Computed values

We ran r2SCAN + Kubo-Greenwood on PBEsol geometries on O atoms randomly occupying interstitial sites in VSi2 (vanadium disilicide) in P6222 (5.8 per 100 host sites, ferromagnetic initial configuration, static lattice, directionally averaged) (remark: not checked against measurements; the host has few or slow carriers, so it may be off severalfold; some moments ended antiparallel, which may not be the lowest order; the interstitials may not be on their most stable site; another site could change it twofold or more; not fully relaxed; this functional tends to overestimate metals' moments) and found that its spin-resolved residual resistivity for spin aligned with the starting magnetization is 510 micro-ohm cm and its single-spin-channel residual resistivity ρ_0 (spin antiparallel to the initial magnetisation) is 450 micro-ohm cm.